Computed values

According to DFT-LDA, a sheet of SnAs has an IP of 5.53 eV.

According to HSE06 hybrid DFT, Al3PAs2 in P63mc has an a-axis length of 3.961 Å, a lattice parameter c of 19.52 Å, a crystallographic density Dx of 3.278 g/cm^3, a mean nearest-neighbour distance of 2.415 Å and a minimum atomic pair distance r_min of 2.381 Å.

According to r2SCAN meta-GGA, Fe6PtPdNi2 in No. 99 has an electronic DOS in a window of about ±0.2 eV centered on the Fermi energy of 0.654 states/eV per atom, a spin polarization near the Fermi level of -59.52 % and a maximum local spin moment of 3.185 Bohr magnetons.

According to PET-MAD-S 1.6 (machine-learned potential), a Bi3AsS3(010) slab in No. 11 (6.2 Å film) has a surface energy of 0.61 J m⁻².

According to DD-RSH-CAM, YSc6InN8 in No. 12 has a calculated largest eigenvalue gap in the neighborhood of the Fermi level of 1.615 eV and a calculated highest occupied to lowest unoccupied eigenvalue gap of 1.615 eV.

According to r2SCAN+rVV10, a 2D slab of MnCoNiSe3 in No. 11 (1 layer) (remark: doubtful) has an E_vac − EF of 5.18 eV.

At the HSE06 hybrid DFT level, a Ba2SrS3(010) slab in No. 71 (9.3 Å film) shows a calculated minimum direct band gap of 3.216 eV.

According to rev-vdW-DF2, a sheet of YHBrI in R3m (1 layer) has a calculated band-gap energy of 3.37 eV.

At the PET-OMAD-S (machine-learned potential) level, InGa2PSb2 in No. 8 (remark: without LO-TO splitting) shows a highest phonon wavenumber at q = 0 (without LO–TO splitting) of 332 1/cm.

According to r2SCAN meta-GGA, Y3Sb2S in P-3m1 has an electronic DOS in a window of about ±0.4 eV centered on the Fermi energy of 0.286 states/eV per atom.

At the WC level, a Ta5W4Cu(101) slab in No. 123 (12.6 Å film) (remark: doubtful: it includes the strain energy of another functional's geometry) shows a surface energy of 3.63 J m⁻².

At the MS-B86bl level, Ti2Nb2Mo2CoCu in No. 115 shows an electronic DOS in a window of about ±0.4 eV centered on the Fermi energy of 0.728 states/eV per atom, a spin polarization near the Fermi level of 11.62 % and a maximum local spin moment of 1.206 Bohr magnetons.

At the r2SCAN meta-GGA level, a Fe-for-Ni substitution (Fe_{Ni}) in Pd3Ni in No. 139 (1 in 8) shows an electronic DOS in a window of about ±0.4 eV centered on the Fermi energy of 1.099 states/eV per atom, a spin polarization near the Fermi level of -55.15 %, a total spin moment ms of the cell of 17.26 Bohr magnetons and a maximum local spin moment of 3.557 Bohr magnetons.

At the r2SCAN meta-GGA level, the (110) surface of Sc3AuGa2 in P4/mmm (4.8 Å film) shows a calculated band-gap energy of 0.00 eV.

According to r2SCAN meta-GGA, a W-for-Ta substitution (W_{Ta}) (14-fold site) in Ta2Se in No. 129 (1 in 16) (remark: doubtful: it includes the strain energy of another functional's geometry) has a substitution energy of 0.48 eV.

At the DFT (PBEsol) level, a Ba2TiS3Se(010) slab in No. 71 (4.9 Å film) shows an IP of 4.59 eV.